compound; symmetry; system; method; remark; result
gallium zinc oxide (amorphous, 5 Ga per 1 Zn); -; "O atom (bonded to 3 Ga; 3.50 Å from the defect) at interstitial H (charge +1; as a hydroxyl; nearest metals Zn at 2.4 Å, Ga at 2.6 Å, Ga at 2.6 Å, Zn at 2.8 Å and Zn at 2.8 Å)"; HSE06 on r2SCAN geometries; "such values missed their lab check; a learned potential made the glass"; ¹⁷O NMR quadrupolar coupling parameter C_Q 5.01 MHz
Be-doped wurtzite ZnO with Be on 25% of cation sites; -; (0001) film, 0% epitaxial strain, one Zn₃₆Be₁₂O₄₈ SQS supercell; GGA-PBEsol; not checked against measurements; "cell parameter a 3.092 Å; unit-cell dimension along the c axis 4.992 Å"
Pd3B; Pnma; r2SCAN structure, axes c < a < b; r2SCAN + spin-orbit coupling + Boltzmann transport with a constant relaxation time; the same calculation in r2SCAN missed its lab check on Hall coefficients for a constant mean free path; "low-field Hall coefficient R0 for H ∥ a at T = 295 K 0.645 ×10⁻¹⁰ m³/C; ordinary RH at 295 K (H ∥ b, low-field limit, negative if electron-like) 0.559 ×10⁻¹⁰ m³/C; initial slope dρ_H/dB of the ordinary Hall resistivity at 295 K for B ∥ c (negative if electron-like) -4.72 ×10⁻¹⁰ m³/C; 295 K ordinary Hall coeff. (low field, avg. over directions, − for electrons, + for holes) -1.17 ×10⁻¹⁰ m³/C"
breaking of the Si-N bond by HF₂⁻(aq) in SiN_x modeled as the cluster Si(NHSiH₃)₃-NH₂; -; 3 additional explicit water molecules, 1 M etchant, associative mechanism; PBE0-D3(BJ)/SMD//B3LYP-D4; "this method missed its lab check; ωB97M-V's Si-N barriers are far below those from measured etch rates"; "overall free-energy barrier ΔG‡ (25 °C, largest climb from the reactants or any earlier minimum) 42.8 kJ mol⁻¹; log₁₀(k_TST/s⁻¹) per bond (25 °C, [etchant] = 1 M) 5.3"
rearranged hydroxylated hexagonal La₂O₃(0001) surface with OH groups, after substitution of Cl for 5.0 OH per nm²; -; surface unit cell of 1.20 nm²; rev-vdW-DF2//r2SCAN+rVV10; a rebuilt layer, which a real surface needn't reach; vacuum level shift relative to the unmodified surface, referenced to the electrostatic potential deep in the slab 2.07 eV
amorphous Al2O3 with 7.2 OH per nm²; -; "dicarbonyl(methylcyclopentadienyl)(nitrosyl)molybdenum adsorbed on a full inhibitor layer of acetic acid (bound by AcOH + OH* → C2H3O2* + H2O; 5.4 per nm²), 1.11 nm² cell"; r2SCAN+rVV10; "not checked against measurements; one patch of a glass that a learned potential made; the reference layer relaxed to a lower form; the slab has a lower form"; molecular adsorption energy, E(surface + molecule) − E(surface) − E(molecule) -0.70 eV
ZB AlN containing 25% lutetium (cation basis); -; relaxed lattice parameters and positions (zero stress), one Al₃₆Lu₁₂N₄₈ SQS, no configurational averaging; LDA; not checked against measurements; ΔE relative to wurtzite 99.9 meV per formula unit
monoclinic HfO₂; -; carbon substituting for oxygen paired with an oxygen vacancy defect, charge +1, spin 1/2, on the O site with 4 Hf at a mean 2.20 Å and the O site with 3 Hf at a mean 2.08 Å, about C1 symmetry, nucleus: O with 4 Hf at 2.14 to 2.26 Å, 2.59 Å from the atom with the most spin; HSE06; this charge is never the stable one; "oxygen-17 hyperfine interaction tensor eigenvalue closest to zero -18.5 MHz; ¹⁷O A-tensor eigenvalue of intermediate magnitude -18.7 MHz; ¹⁷O A-tensor eigenvalue of largest magnitude -47.8 MHz; core-polarization contribution to the ¹⁷O isotropic hyperfine coupling constant 7.64 MHz"